Computed values

Within r2SCAN, MnPt2Se6 (P-31m) is found to have an average volume per atom of 23.3 Å³/atom.

Rb2HgSnTe4 (I-42m) was studied in a fit to the RPA's screening (on r²SCAN's bands), where its inverse screening length equals 1.12 Å⁻¹.

Within r²SCAN+rVV10, SrGa2Te4 (Cccm) is found to have a net magnetic moment μ of 0.00 μB/atom.

Ga2GeTe (I-42d) was studied in r²SCAN+rVV10, Reuss's bound at 300 K, where its bulk modulus (Reuss bound) at 300 K calculated with r²SCAN equals 53.8 GPa.

Within r2SCAN, Ti2CrRh (P4/mmm) (remark: the magnetic order is undecided) is found to have a net magnetic moment μ of 0.21 μB/atom.

Rh7Pt2 (2-1-12) (P-31m) was studied in r2SCAN, where its surface energy equals 2.35 J m-2.

Sr4Zn3Ga (Pm) was studied in r2SCAN, where its D_calc equals 4.09 g/cc, its formation energy ΔEcp relative to the most competing phases equals 7 meV per atom, its atomisation energy per atom equals 2.08 eV/atom and its density of states at the Fermi level equals 0.70 per eV per atom.

Measurements on KSbS2 (C2/c) find a density of 3.26 g/cm³ (monoclinic, X-ray density). KSbS2 (C2/c) was studied in derived from the RPA on the volume (on r²SCAN's orbitals), where its mass density ρ within the random phase approximation (RPA) equals 3.27 g/cc.

CsCu3O2 (P-3m1) was studied in r2SCAN, where its mean discharge potential against lithium with a lower cut-off of 1.5 V equals 1.99 V, its specific capacity for lithium down to 1.5 V equals 201 mAh/g, its volume change on Li uptake down to 1.5 V equals -6 % and its fraction of the capacity that full reduction of Cu could account for equals 100 %.

Sc3HfN4 (Cmmm) was studied in r2SCAN, where its formation enthalpy equals -2.18 eV/atom.

strontium metaniobate (C2/c) was studied in r2SCAN, where its modulus of rigidity equals 55 GPa and its elastic modulus (E) equals 141 GPa.

Within r²SCAN+rVV10, PbIn2O5 (Cmcm) is found to have a theoretical lowest direct bandgap of 0.96 eV.

Ba2MgP2 (Cmc21) was studied in r²SCAN+rVV10, where its formation enthalpy equals -1.21 eV/atom.

Sc4SiS2 (Cmcm) was studied in r2SCAN, where its formation enthalpy equals -1.49 eV/atom.

Within AFQMC on cohesion (against r²SCAN), CaBe2As2 (P-3m1) is found to have an auxiliary-field quantum Monte Carlo correction to the cohesive energy of -0.15 eV/atom.

Rb3AuGe4 (Pmmn) was studied in r2SCAN, where its net magnetic moment μ equals 0.00 μB/atom.